Computed values

DFT-PBEsol run on MoSi2 in I4/mmm, Mo-on-Si antisite defect (remark: it's magnetic in only some functionals) finished: m_loc(Mo defect), sign relative to the total moment of the cell = 0.00 Bohr magnetons